DFT results

* Si dangling bond (backed by two C and one O) with added H near the interface of SiO2 on 3C-SiC(001), 0.8 Å into the 3C-SiC from interface 1: r2SCAN (remark: one site in one model; a lower structure may be missing; the same calculation in HSE06 missed its lab check) binding energy (positive if bound) relative to interstitial H 3.5 Å into the 3C-SiC (Fermi level at the VBM of 3C-SiC) 0.75 eV, binding energy (positive if bound) relative to interstitial H 3.5 Å into the 3C-SiC (Fermi level at mid-gap of 3C-SiC) 2.47 eV, binding energy (positive if bound) relative to interstitial H 3.5 Å into the 3C-SiC (Fermi level at the CBM of 3C-SiC) 3.08 eV